First-principles data

A V_Si center in zircon-type O4SiZr (net spin 0 μB at charge -2 and 1 μB at charge -3, in a metastable form at charge -3) was studied in DD-r²SCAN (remark: one charge is never the lowest (negative U); such values missed their lab check), where its PL band width W(0 K) for hole capture by the -3 state equals 0.55 eV.
A Cl_P center in GaP (net spin 0 μB at charge +2 and 1 μB at charge +1) was studied in DFT-r2SCAN (remark: one charge is never the lowest (negative U); such values missed their lab check), where its full width at half maximum of the emission band at 0 K for electron capture at charge +2 equals 0.10 eV and its PL band width W(0 K) for hole capture by the +1 state equals 0.10 eV.
N on O's site in rutile SnO2 (space group P42/mnm) (net spin 1 μB at charge 0 and 0 μB at charge -1) was studied in HISS (remark: such values missed their lab check), where its PL band width W(0 K) for hole capture by the -1 state equals 0.53 eV.
Within DFT-r2SCAN, Sc on Si's site next to vanadium (V, which isn't a vacancy) on Si's site in 4H-SiC (space group P63mc) (on the quasi-cubic site of Si and the quasi-cubic site of Si, net spin 0 μB at charge 0 and 1 μB at charge -1, in a metastable form at charge 0) (remark: such values missed their lab check) is found to have a full width at half maximum of the emission band at 0 K for electron capture at charge 0 of 0.39 eV and a PL band width W(0 K) for hole capture by the -1 state of 0.39 eV.
C_Si-Te_Si in Si (net spin 1 μB at charge +1 and 0 μB at charge 0) was studied in DFT-r2SCAN (remark: such values missed their lab check), where its full width at half maximum of the emission band at 0 K for electron capture at charge +1 equals 0.13 eV and its PL band width W(0 K) for hole capture by the 0 state equals 0.13 eV.
A Mo_In center in InP (net spin 2 μB at charge +1 and 1 μB at charge 0) was studied in DD-r²SCAN (remark: such values missed their lab check), where its full width at half maximum of the emission band at 0 K for electron capture at charge +1 equals 0.11 eV and its PL band width W(0 K) for hole capture by the 0 state equals 0.11 eV.
A Bi_Ti center in anatase O2Ti (space group I4_1/amd) (net spin 1 μB at charge 0 and 0 μB at charge -1) was studied in DD-r²SCAN (remark: one charge is never the lowest (negative U); the host also self-traps holes; such values missed their lab check), where its PL band width W(0 K) for hole capture by the -1 state equals 0.55 eV.
Within DFT-HSE06, Cr on Mg's site in MgO (space group Fm-3m) (net spin 2 μB at charge +2 and 3 μB at charge +1) (remark: such values missed their lab check) is found to have a full width at half maximum of the emission band at 0 K for electron capture at charge +2 of 0.74 eV.
A N_O center in m-O2Zr (on the O site with 3 Zr neighbours at a mean 2.09 Å, net spin 0 μB at charge +5 and 1 μB at charge +4) was studied in DFT-HSE06 (remark: it has rearranged away from the named sites; such values missed their lab check), where its full width at half maximum of the emission band at 0 K for electron capture at charge +5 equals 0.61 eV.
Within DFT-HSE06, a Bi_Y center in C-type O3Y2 (on the Y site with 6 O neighbours at a mean 2.28 Å, net spin 1 μB at charge +1 and 0 μB at charge 0) (remark: one charge is never the lowest (negative U); the host also self-traps holes; such values missed their lab check) is found to have a PL band width W(0 K) for hole capture by the 0 state of 0.54 eV.
A Cr_Zn center in zinc-blende SZn (net spin 3 μB at charge +1 and 4 μB at charge 0) was studied in HISS (remark: such values missed their lab check), where its full width at half maximum of the emission band at 0 K for electron capture at charge +1 equals 0.29 eV.
Au on Hf's site in HfZrO4 (space group Pc) (net spin 1 μB at charge -4 and 0 μB at charge -5, in a metastable form at charge -4) was studied in DD-r²SCAN (remark: one charge is never the lowest (negative U); it has rearranged away from the named sites; an unsure charge correction; such values missed their lab check), where its full width at half maximum of the emission band at 0 K for electron capture at charge -4 equals 0.48 eV.
Within DFT-HSE06, a Rh_Ga center in beta-Ga2O3 (space group C2/m) (on the Ga site with 6 O neighbours at a mean 2.00 Å, net spin 1 μB at charge +1 and 0 μB at charge 0) (remark: the host also self-traps holes; such values missed their lab check) is found to have a PL band width W(0 K) for hole capture by the 0 state of 0.51 eV.
Within DD-r²SCAN, a Cl_O center in cuprite (Cu2O) (net spin 1 μB at charge 0 and 0 μB at charge -1, in a metastable form at charge -1) (remark: it has rearranged away from the named sites; one charge is never the lowest (negative U); such values missed their lab check) is found to have a full width at half maximum of the emission band at 0 K for electron capture at charge 0 of 0.15 eV and a PL band width W(0 K) for hole capture by the -1 state of 0.15 eV.
Within DFT-HSE06, interstitial Mo in α-Al2O3 (space group R-3c) (net spin 1 μB at charge -1 and 0 μB at charge -2) (remark: one charge is never the lowest (negative U); such values missed their lab check) is found to have a PL band width W(0 K) for hole capture by the -2 state of 0.69 eV.
Within DD-r²SCAN, Si_Al-V_N in AlN (net spin 1 μB at charge -1 and 0 μB at charge -2, in a metastable form at charge -2) (remark: one charge is never the lowest (negative U); a lower electronic state was found; such values missed their lab check) is found to have a PL band width W(0 K) for hole capture by the -2 state of 0.55 eV.
H_i-H_i in β-N4Si3 (net spin 1 μB at charge -1 and 0 μB at charge -2, in a metastable form at charge -2) was studied in HISS (remark: one charge is never the lowest (negative U); a lower electronic state was found; the pair isn't bound at some charges; such values missed their lab check), where its PL band width W(0 K) for hole capture by the -2 state equals 0.85 eV.
Within DFT-r2SCAN, C_Si-H_i in zinc-blende Si0.5Ge0.5 (an ordered alloy, net spin 1 μB at charge 0 and 0 μB at charge -1, in a metastable form at charge -1) (remark: the same atoms are lower as another defect; such values missed their lab check) is found to have a PL band width W(0 K) for hole capture by the -1 state of 0.13 eV.
Within DD-r²SCAN, interstitial Ta in zinc-blende GaAs (space group F-43m) (net spin 2 μB at charge +1 and 1 μB at charge 0) (remark: such values missed their lab check) is found to have a PL band width W(0 K) for hole capture by the 0 state of 0.12 eV.
Within DD-r²SCAN, Cr on Al's site in zinc-blende AlAs (space group F-43m) (net spin 3 μB at charge 0 and 4 μB at charge -1) (remark: such values missed their lab check) is found to have a full width at half maximum of the emission band at 0 K for electron capture at charge 0 of 0.14 eV and a PL band width W(0 K) for hole capture by the -1 state of 0.15 eV.
An Ag_Cd center in CdTe (net spin 1 μB at charge 0 and 0 μB at charge -1) was studied in DFT-HSE06 (remark: such values missed their lab check), where its full width at half maximum of the emission band at 0 K for electron capture at charge 0 equals 0.08 eV and its PL band width W(0 K) for hole capture by the -1 state equals 0.07 eV.
Co on La's site in hexagonal La2O3 (space group P-3m1) (net spin 5 μB at charge +3 and 6 μB at charge +2) was studied in DD-r²SCAN (remark: the same atoms are lower as another defect; may be a broken-symmetry spin state; the spin is unsure; such values missed their lab check), where its full width at half maximum of the emission band at 0 K for electron capture at charge +3 equals 0.46 eV.
Within DFT-r2SCAN, a Si_Hf center in polar orthorhombic HfO2 (space group Pca2_1) (net spin 1 μB at charge -1 and 0 μB at charge -2) (remark: such values missed their lab check) is found to have a PL band width W(0 K) for hole capture by the -2 state of 0.59 eV.
Mg_Ga-Zn_Ga in GaN (net spin 1 μB at charge -1 and 0 μB at charge -2) was studied in HISS (remark: the pair isn't bound at some charges; such values missed their lab check), where its full width at half maximum of the emission band at 0 K for electron capture at charge -1 equals 0.46 eV and its PL band width W(0 K) for hole capture by the -2 state equals 0.37 eV.